Computed values

neutral B atom interacting with a neutral Ne atom in vacuum, lowest state found, E(AB) − E(A) − E(B)
functional: scalar-relativistic Hartree-Fock
remark: not checked against measurements
interaction energy at a separation of 1.2 Å: 5.089 eV
interaction energy at a separation of 1.3 Å: 3.818 eV
interaction energy at a separation of 1.4 Å: 2.967 eV
interaction energy at a separation of 1.5 Å: 2.341 eV
interaction energy at a separation of 1.6 Å: 1.849 eV
interaction energy at a separation of 1.8 Å: 1.122 eV